Calculations on the reaction Si-CH3 + H2O → Si-OH + CH4 of one molecule with one Si-CH3 bond in organosilicate glass (SiCOH) with CH3/Si = 1/3 (Si30C10O55H30 model) (at one 1.83 Å bond picked as typical, with the attacked Si bonded to O at 1.61, O at 1.63, O at 1.65 and C at 1.83 Å, and the leaving C to 3 H and 1 Si at angles of 110°, 111° and 112° to the bond) with PBE0-D3(BJ) on r²SCAN+rVV10 geometries (remark: barely checked against measurements; the glass is a bond-switching model; probably about 0.2 eV too low, to judge by coupled cluster on molecules) yield a transition state energy ETS (referenced to the free gas and pristine glass) of 1.87 eV and an Ea (from the molecule's lowest state next to the bond) of 2.29 eV. With GGA-PBEsol, we obtain for the band of the rock of SbH2 bonded to Si (one mode per cell) at the reacting site after the step SbH3(g) → SbH2* + H* (at the two atoms of one dimer (bare Si and bare Si)) on clean Si(001)-2×1 (2.4 nm² cell) (remark: the product may have lower forms) a vibrational frequency in the harmonic approximation of 519 cm⁻¹.